[r²SCAN] copper (Cu) (No. 225), cleavage along a (100) plane doped with Ca at Cu sites, Ca coverage 3.92 atoms nm⁻² or 1 per 4 primitive 1×1 cells, no net cell charge, cleavage through a 1.79 Å interlayer gap (remark: not checked against measurements): W_sep(with Ca) − W_sep(pure) per Ca atom for rigid cleavage = -1.06 eV, maximum traction under rigid separation = 18.1 GPa, relative shift of the maximum traction from the pure-crystal value = -23.2 %